Simulation summary

| Compound | Symmetry | Case | Functional | Remark | Result |
|---|---|---|---|---|---|
| methylated amorphous SiO2 (a model of SiOCH), with 2.8 Si-CH3 and 1.4 OH per nm² | - | reaction BuCCH → C6H9* + H* (by C-H scission, opening one of the surface's Si-O bonds; BuCCH = 1-hexyne), 1.45 nm² cell, gas at 10 Pa | transition-state theory on optB88-vdW//r2SCAN+rVV10 | r2SCAN+rVV10 missed its lab check on sticking probabilities; one patch of a glass that a learned potential made; the slab may have a lower form; with estimated vibrations | decadic logarithm of the rate coefficient in s⁻¹ for reaction out of the adsorbed state at 250 °C -11.1 |
| amorphous InGaZnO4 | - | In atom (neighbours O at 2.15, 2.18, 2.19, 2.28, 2.29 and 2.34 Å; nearest metal Ga at 3.28 Å; 4.48 Å from the defect) at an O vacancy holding two H (charge +1; as one H on metal and a hydroxyl; the missing O was bonded to 1 In and 2 Ga; nearest metals Ga at 2.0 Å, Ga at 2.2 Å, In at 2.3 Å, Zn at 2.9 Å and Zn at 3.0 Å) | HSE06 on r2SCAN geometries | a learned potential made the glass; it may ionize in a larger cell; this form is never the stable one in HSE06 | integrated s spin density within the atom's PAW sphere 0.005 electrons; p-projected spin density integrated over the atomic PAW sphere 0.000 electrons; spin-up minus spin-down d occupation in the atom's PAW sphere 0.000 electrons |
| Mo–Hg pair (neutral atoms, isolated) | - | lowest electronic state found, spin-unrestricted | scalar-relativistic PBE0 | unlike r2SCAN's | number of unpaired electrons (nα − nβ) at r = 0.9 Å 2; number of unpaired electrons (nα − nβ) at r = 1.3 Å 2 |
| bare monoclinic HfO₂(001) substrate | - | ordered monolayer of the thiol C8H18S (R-SH → RS* + H*, R = octyl, H* on a surface anion), 3.79 molecules per nm², 1 per cell | optB88-vdW on rev-vdW-DF2 geometries | not checked against measurements | grafting energy per molecule from the vapour onto the ungrafted surface (favourable when negative) -2.40 eV |
| Cu(111) (clean surface) | - | reaction Zr(NMe2)4 → Zr(NMe2)3* + NMe2* (Zr(NMe2)4 = tetrakis(dimethylamido)zirconium) at a full inhibitor layer of acetylacetone (enol) (bound by Hacac → C5H7O2* + ½ H2; 2.7 per nm²), 1.48 nm² cell | optB88-vdW//r2SCAN+rVV10 | not checked against measurements; a product has no bond to the surface, and might desorb; includes a rearrangement of the surface; the inhibitors move aside, over an unknown barrier | ΔEr for forming the adsorbed products from the non-interacting reactants -1.71 eV |
| wurtzite ZnO | P6₃mc | N_O–N_O complex, charge +1, spin 1/2, about C1 symmetry, nucleus: Zn with 3 O at 1.91 to 1.93 Å and 1 N at 2.10 Å, 2.1 Å from the atom with the most spin | DD-PBE0 on HSE06 geometries | this charge is never the stable one | eQV_zz/h (⁶⁷Zn) 39.9 MHz; net spin within the atom's Voronoi cell 0.024 electrons |
| SiMe3(OH) adsorbed on bare W(110) | - | coverage 0.88 per nm², intact | vdW-DF2 | - | shortest O_ads–W_surf bond distance 2.33 Å |
| H₂PO₄⁻-induced Si–O bond scission in Si(CH₃)(OH)₂–OSiH₃ (low-k OSG cluster model) in aqueous solution | - | 3 further explicit waters, etchant at 1 mol/L, associative path | ωB97M-V/C-PCM//B3LYP-D4 | this method missed its lab check | activation free energy at 25 °C (largest rise from the reactants or any earlier minimum) 66.1 kJ mol⁻¹; log10 of the reaction rate per bond in 1/s from the Eyring equation at 25 °C with 1 M etchant 1.2 |
| a-SiCN:H with 39 at.% H (modeled as Si₃₆N₂₂C₂₈H₅₄) | - | one HF molecule, at one cell's bottleneck, centred 2.38 Å from the nearest atom of the undisturbed glass, closest contact H to H 1.96 Å | rev-vdW-DF2 on r2SCAN+rVV10 geometries | not checked against measurements; the glass is a bond-switching model; for the intact gas, which may also react with the glass; the barrier is only a lower bound for its path; the top is approximate, as no saddle converged | Ea for permeation (highest transition state on the easiest route through the glass vs. the free gas) -0.22 eV; Ea for diffusion (highest transition state on the easiest route through the glass vs. the most stable site) 0.51 eV |
| L12 LuPd₃ | - | r2SCAN structure | PBEsol + Boltzmann transport with a constant mean free path | the same calculation in r2SCAN missed its lab check | Hall carrier concentration nH at 295 K (from the magnitude of the mean RH) 2.11 ×10²² cm⁻³; 295 K Hall mobility per nm of MFP 2.40 cm²/Vs |
| the gas-phase dissociation Hf(NMe2)3(OMe) → Hf(NMe2)3 + OCH3 | - | - | ωB97M-V//ωB97X-D3(BJ) | not checked against measurements | energy required to break the bond at T = 0 K 5.30 eV |
| gas-phase reaction ZnH(OH) → Zn(OH) + H | - | - | r2SCAN-D4//PBE0-D3(BJ) | - | BDE at 298 K 334.7 kJ mol⁻¹ |
| S–Ru pair (neutral atoms, isolated) | - | lowest electronic state found, relative to the separate atoms | scalar-relativistic PBE0 | not checked against measurements | energy relative to the separated atoms at R = 0.25 Å 7633.7 eV; energy relative to the separated atoms at R = 0.3 Å 5035.1 eV; energy relative to the separated atoms at R = 0.35 Å 3507.3 eV; energy relative to the separated atoms at R = 0.4 Å 2466.0 eV; energy relative to the separated atoms at R = 0.45 Å 1757.9 eV; energy relative to the separated atoms at R = 0.5 Å 1288.3 eV |
| clean alpha-Al₂O₃ (0001) | - | ordered monolayer of C6H6O (R-OH → RO* + H*, R = phenyl, H* on a surface anion), 3.41 molecules per nm², 2 per cell | rev-vdW-DF2 | - | average number of bonds to the surface 1.5 per molecule; average distance from the adsorbate's O to the surface Al atoms it is bonded to 1.76 Å; C(molecule)–Al(surface) bond length 2.24 Å |
| wurtzite GaN | - | Pb_Ga, in its lowest form at each charge | hybrid DFT (HSE06) | not checked against measurements | relaxation volume (charge state +1, electron reservoir at the VBM) 10.0 Å³; V_rel (q = +1, EF = CBM) 16.1 Å³; sensitivity of the defect formation energy to biaxial tensile strain in the (001) plane, charge state +1, electron chemical potential at the VBM -215 meV/%; slope of defect formation energy vs. tensile strain, uniaxial stress along [100], charge +1, Fermi level at the valence band edge -73 meV/% |
| the reaction CH3NH* → CH2NH* + H* on N/Ti-terminated TiN(100) | - | - | harmonic transition-state theory on rev-vdW-DF2 | this method missed its lab check on barriers | log10 kf(200 °C) in s⁻¹ 2.4; log10 kf(300 °C) in s⁻¹ 4.1; log10 kf(400 °C) in s⁻¹ 5.2; lg(k_rev/s⁻¹) at 300 °C, site-normalised, unit coverages 12.6 |
| a single Ru adatom on Ru(0001) with W in a quarter of its top layer | - | - | DFT (PBEsol) | the same calculation in r2SCAN+rVV10 missed its lab check on metal adatoms; the added element's arrangement is assumed | Ead, free-atom reference (negative for exothermic adsorption) -6.522 eV |
| reaction SbHCl(g) → SbCl(g) + H(g) | - | - | CCSD(T)//ωB97X-D3(BJ) | not checked against measurements | energy required to break the bond at T = 0 K 2.48 eV |
| surface reaction SiBr₃N(CH₃)₂(ads) → SiBr₂N(CH₃)₂(ads) + Br(ads) on C49-TiSi₂(021) with Si termination (lattice parameters a < c < b) | - | - | RPBE//rev-vdW-DF2 | - | TS energy vs. gas-phase reactant 1.03 eV |
| elementary step Ru(CO)₄* → Ru(CO)₃* + CO* on the Ru/Si-terminated (110) surface of RuSi in the CsCl structure type | - | - | r2SCAN+rVV10//rev-vdW-DF2 | this method puts whole depositions too far uphill | reaction energy with each species adsorbed separately -0.40 eV |
| O₃* → O₂* + O* on Ir(211) | - | - | harmonic transition-state theory on optB88-vdW//rev-vdW-DF2 | the same calculation in rev-vdW-DF2 missed its lab check on barriers; it probably has a faster way to split; no saddle, as the path falls straight to the products | lg(k_rev/s⁻¹) at 300 °C, site-normalised, unit coverages -12.1; log10 γ at 300 °C, γ = reaction probability per gas-surface collision 0.0 |
| Sc,Ta-codoped polar orthorhombic ZrO₂ (Pca2₁) with 12.5% Sc and 12.5% Ta on the cation sites | - | stress-free, one quasi-random Zr24Sc4Ta4O64 cell | DFT (PBEsol) | not checked against measurements | mean electronic dielectric constant 5.57 |
| gaseous COBr | - | name: bromooxocarbon | ωB97M-V without VV10//ωB97X-D3(BJ) | not checked against measurements | static isotropic electronic polarizability α_iso 5.97 Å³ |
| NH₂- and NH-covered beta-phase Si₃N₄(0001) (6.0 and 6.0 per nm², respectively) | - | C atom (in C5H13O2Si; bonded to 3 H and O; 2.1 Å above the adsorbate-free surface's top heavy atom) of the adsorbed product of the step N-H* + Si(nPr)(OMe)3 → N-Si(nPr)(OMe)2* + MeOH, coverage 0.67 per nm² | PBEsol ΔSCF on r2SCAN+rVV10 geometries | not checked against measurements; the product may have lower forms | core-level C 1s binding-energy shift (relative to C bonded to 3 H and O in gaseous Si(nPr)(OMe)3) -1.71 eV |
| amorphous 3:2:1 indium-gallium-zinc oxide | - | 15 O atoms (those within 4 Å of the defect) at an O vacancy holding one H (charge -1; as H on metal; the missing O was bonded to 2 In and 2 Ga; nearest metals In at 2.0 Å, In at 2.3 Å, Ga at 2.3 Å, Ga at 2.3 Å and In at 2.9 Å) | DFT (r2SCAN) | not checked against measurements; a learned potential made the glass; it may ionize in a larger cell; metals trap two of the electrons, and in HSE06 such forms are almost never as stable as charge +1; without the cell's charged background, about 0.2 eV higher per unit of positive charge | mean initial-state O 1s core-level shift (CLS) in binding energy vs. the same atoms without the defect -0.01 eV |
| cubic Rh | Fm-3m | under a constant hydrostatic pressure of 8 GPa, in tension along [111], other stresses relaxed, stress and strain counted from the hydrostatic state | DFT (r2SCAN) | run without spin, though a magnetic state lies lower at the highest stress; past the first instability in r2SCAN | transverse strain along [1-10] at 10% tensile strain -1.7 %; transverse strain along [1-10] at 12.5% tensile strain -2.0 %; transverse strain along [1-10] at 15% tensile strain -2.4 %; transverse strain along [1-10] at 17.5% tensile strain -2.7 %; transverse strain along [1-10] at 20% tensile strain -2.9 %; transverse strain along [1-10] at 22.5% tensile strain -3.2 % |
| C–N pair (neutral atoms, isolated) | - | lowest electronic state found, positive if the N end is positive | scalar-relativistic r2SCAN | - | dipole at 0.05 Å internuclear separation 0.02 D; dipole at 0.07 Å internuclear separation 0.14 D; dipole at 0.1 Å internuclear separation 1.92 D; dipole at 0.125 Å internuclear separation 0.58 D; dipole at 0.15 Å internuclear separation 0.08 D; dipole at 0.2 Å internuclear separation -0.40 D |
| AlN (wurtzite), Mg content 16.7% and Si content 16.7% of cation sites | - | (0001) film at +3% biaxial strain, one quasi-random Al32Mg8Si8N48 cell | DFT (LDA) | not checked against measurements | a lattice parameter 3.193 Å; c lattice parameter 4.846 Å |
| amorphous ternary oxide containing indium and zinc in a mole ratio of 1 to 1 | - | O atom (bonded to 3 In and 1 Zn; 3.42 Å from the defect) at interstitial H (charge +1; as a hydroxyl; nearest metals Zn at 2.4 Å, Zn at 2.6 Å, In at 2.6 Å, In at 2.8 Å and In at 3.0 Å) | HSE06 on r2SCAN geometries | such values missed their lab check; a learned potential made the glass; the sign means little, as η is near 1 | nuclear quadrupole coupling constant C_Q of ¹⁷O -2.28 MHz |
| GeCl₂I⁺ formation from gas-phase GeCl₂I₂ (e⁻ + GeCl₂I₂ → GeCl₂I⁺ + I + 2e⁻) | - | - | PBE0-D3(BJ)//ωB97X-D3(BJ) | not checked against measurements | thermodynamic threshold energy at 0 K 10.60 eV |
| Al substituting for Sc at the coincidence interface of Al3Sc(111) with two sheets of graphene | - | one antisite atom per 0.87 nm², matched at 3:16 surface cells, rotated by 30°, graphene strained by 1.8% and 1.8% | r2SCAN+rVV10 | the same calculation in r2SCAN missed its lab check; an idealized interface, with no sites tried inside the graphene | Rice-Wang change in the work of separation per antisite atom (negative if embrittling) (antisite atom on the graphene fracture surface) 3.42 eV; change in the work of separation per area (antisite atom on the graphene fracture surface) 0.63 J/m² |
| amorphous 1:4:1 indium-gallium-zinc oxide | - | Ga atom (with a share of the trapped electrons; neighbours O at 1.91, 1.99, 2.05 and 2.06 Å; nearest metal Ga at 2.51 Å; 1.42 Å from the defect) at an O vacancy (charge 0; the missing O was bonded to 3 Ga; nearest metals Ga at 1.4 Å, Ga at 1.6 Å, Ga at 2.1 Å, Ga at 2.8 Å and Ga at 3.4 Å) | LAK on r2SCAN geometries | such values missed their lab check; a learned potential made the glass | ⁷¹Ga C_Q -12.4 MHz; asymmetry ηQ of the quadrupole coupling tensor 0.59 |